First-principles data

1. CuAlI4 (I222): HSE06 net magnetization 0.00 μB/atom
2. ordered CdTe0.125S1.875 (R3, rhombohedral): r2SCAN+rVV10 net magnetization 0.00 μB/atom
3. CsLiNi12Ta2O18 (C2/m): r2SCAN+U net magnetization 0.00 μB/atom
4. cesium nickel aluminum silicide Cs2NiAl4Si2 (I4/mmm, tetragonal): PBEsol net magnetization 0.00 μB/atom